Simulation summary

We ran PBEsol on neutral antisite P on the As sublattice (P_{As}) in As1 Nb1 P1 (space group C2/m) (pure-element reservoirs, 36-atom supercell) and found that its formation energy is -0.27 eV.